We ran WC on Sc3CoIn2 (space group P4/mmm) and found that its net magnetization is 0.02 μB per atom.
We ran r2SCAN+rVV10 on ZrCr2AlC2 (space group P63/mmc, #194) and found that its net magnetization is 0.64 μB per atom.
When Pd4CoNiIn6 (space group I4/mmm, #139) is calculated with HSEsol, the net magnetization is 0.15 μB per atom.
We ran r2SCAN on FeCoC (space group P2/m, #10) (UUDD spin arrangement) and found that its net magnetization is 0.00 μB per atom.
We ran WC on Co3Zn4 (space group R-3m) (on the lattice of Ir3Zn4) (remark: doubtful: a control may not isolate what it is meant to, or may not be quite as described) and found that its net magnetization is 0.41 μB per atom.
When LuMn2Sn2 (space group I4/mmm, #139) (at the lattice parameters of LuMn2Ge2) is calculated with PBEsol, the net magnetization is 0.73 μB per atom.
We ran PBEsol on CrMoN2 (space group P4/mmm) (at 9 GPa) and found that its net magnetization is 0.45 μB per atom.
We ran r2SCAN-L on Y2CoTiO6 (space group R-3) and found that its net magnetization is 0.20 μB per atom.